## alpha-quartz silica, Br_{O}, q = +1
r²SCAN results
remark: such values missed their lab check
initial-state O 1s core-level binding energy shift relative to pristine bulk for an atom 3.2 Å from the defect center (3rd highest value among 3 inequivalent site types at that distance): 0.70 eV
O 1s BE(defective) − BE(pristine), initial state only, single atom, 2nd highest value of 3 kinds of site at 3.2 Å from the defect centre: 1.39 eV
initial-state O 1s ΔBE referenced to the defect-free host (1 atom, distance to defect center 3.2 Å, algebraic maximum over 3 nonequivalent sites at that distance): 1.49 eV
initial-state O 1s BE shift vs. pristine bulk (one atom, 3.3 Å from defect center): 0.70 eV

## InMe3 adsorbed on fluorinated monoclinic HfO2(001), with 7.6 bridging F per nm², not dissociated, surface concentration 0.95E14 cm-2
rev-vdW-DF2//r2SCAN+rVV10 results
remark: not checked against measurements; one of several forms of this termination; the surface is metastable, as it has a lower form
binding energy to the surface (negative if bound): -0.88 eV

## fluorine at a Σ5 (001) twist boundary in body-centered cubic molybdenum, interstitial occupancy, solute areal density of 2.01×10¹⁴ cm⁻²
PBEsol + Landauer transport results
remark: the same calculation in r2SCAN missed its lab check on pure metals' clean boundaries; may not be converged
impurity-induced excess boundary resistance (resistance × area): 0.24 fΩ m²
AR: 1.31 fΩ m²
⟨R⟩, average electron reflection probability: 62.5 %
Landauer conductance per unit cross-sectional area: 0.4775 ×10¹⁵ S/m²

## clean Ru(0001), surface Ru atom (bonded to 9 Ru, and to 2 O of the adsorbate; 0.1 Å above the adsorbate-free surface's top heavy atom) beside reacted O2 (split into 2 × O (on Ru)), adsorbed at a surface density of 0.99 × 10¹⁴ per cm²
r2SCAN ΔSCF on r2SCAN+rVV10 geometries results
remark: other products may be lower
Fermi-referenced Ru 3d5/2 XPS binding energy calibrated to a single measured peak: 280.15 eV
Ru 3d5/2 BE shift from the substrate signal: 0.15 eV
Ru 3d5/2 core-level shift excluding final-state screening, relative to the same line of the substrate: 0.28 eV
final-state (screening) contribution to the Ru 3d5/2 binding energy shift from the substrate line: -0.13 eV